AM05 gives KTlO$_{2}$ (No. 194) (keeping the KInO$_{2}$ lattice) a mean electronic relative permittivity of 4.648 and a long-wavelength refractive index (mean over directions) of 2.156.
DFT-PBEsol gives Li$_{4}$SrN$_{2}$ (No. 141) (remark: doubtful) a mean electronic relative permittivity of 6.453, a mean lattice thermal conductivity at 300 K of 7.654 W/(m K), a lattice thermal conductivity across the c axis at 300 K of 9.932 W/(m K), a lattice thermal conductivity along the c axis at 300 K of 3.098 W/(m K), a mean lattice thermal conductivity at 300 K with a single isotope of each element of 7.869 W/(m K) and a long-wavelength refractive index (mean over directions) of 2.540.
DFT-r2SCAN gives CsClF6 (R-3) (-0.8% biaxial strain in the (0001) plane) a mean electronic relative permittivity of 2.445, a long-wavelength refractive index (mean over directions) of 1.564 and a birefringence (extraordinary less ordinary index) of 0.013.
DFT-PBEsol gives wurtzite BSb (remark: doubtful) a mean electronic relative permittivity of 11.11 and a long-wavelength refractive index (mean over directions) of 3.333.
EV93 gives KRbTl$_{2}$O$_{2}$ (No. 8) ((010) plane strained biaxially by -0.8%) a mean electronic relative permittivity of 4.706 and a long-wavelength refractive index (mean over directions) of 2.169.
DFT-PBEsol predicts that CaTlInBr$_{3}$Cl (No. 8) has a mean electronic relative permittivity of 4.197 and a long-wavelength refractive index (mean over directions) of 2.049.
r2SCAN+D3(BJ)-ATM predicts that La2YC3O9F3 (Amm2) has a mean electronic relative permittivity of 3.104 and a long-wavelength refractive index (mean over directions) of 1.762.
PBEsol+U+D3(BJ)-ATM gives tetragonal SrTiO$_{3}$ (No. 140) a mean electronic relative permittivity of 5.696, a long-wavelength refractive index (mean over directions) of 2.387 and a birefringence (extraordinary less ordinary index) of 0.006. Experiment gives SrTiO3 (Pm-3m) an electronic permittivity of 6.1 (refractive index squared). Experiment gives SrTiO3 (cubic, Pm-3m) a refractive index of 2.41 (mean index). Experiment gives SrTiO3 (phase not stated) a size of the birefringence of 0.001 (single crystal, 99% 18O-substituted, ferroelectric, approximate low-temperature maximum, zero field, rotating analyzer).
AM05 predicts that lithium niobite (LiNbO$_{2}$) (uniaxially strained by -2% along [11$\bar{2}$0]) has a mean electronic relative permittivity of 8.448 and a long-wavelength refractive index (mean over directions) of 2.907.
DFT-PBEsol gives Sb$_{3}$GaS$_{3}$Se$_{3}$ (No. 146) (remark: doubtful) a mean electronic relative permittivity of 17.34 and a long-wavelength refractive index (mean over directions) of 4.164.
HLE16 predicts that β-Al2TiO5 (Cmcm) has a mean electronic relative permittivity of 3.930 and a long-wavelength refractive index (mean over directions) of 1.982. Measurements on it find a refractive index of 2.04 (orthorhombic, at 589 nm, greatest principal value).
DFT-r2SCAN gives Cs$_{2}$KLa$_{3}$Te$_{3}$Se$_{3}$ (No. 1) a mean electronic relative permittivity of 5.128 and a long-wavelength refractive index (mean over directions) of 2.264.
HLE16 predicts that K$_{2}$SrSnS$_{4}$ (No. 121) (-4.5% biaxial strain parallel to (001), zero out-of-plane strain) has a mean electronic relative permittivity of 3.915, a long-wavelength refractive index (mean over directions) of 1.979 and a birefringence (extraordinary less ordinary index) of 0.091.
AM05 predicts that NaLi$_{3}$Cl$_{4}$ (No. 44) has a mean electronic relative permittivity of 2.459 and a long-wavelength refractive index (mean over directions) of 1.568.
DFT-r2SCAN gives Cs$_{2}$Al$_{2}$Se$_{3}$S (No. 6) a mean electronic relative permittivity of 3.248 and a long-wavelength refractive index (mean over directions) of 1.802.
DFT (LDA) predicts that Ag2ZrF6 (P-31m) has a mean electronic relative permittivity of 2.887, a long-wavelength refractive index (mean over directions) of 1.699 and a birefringence (extraordinary less ordinary index) of 0.000.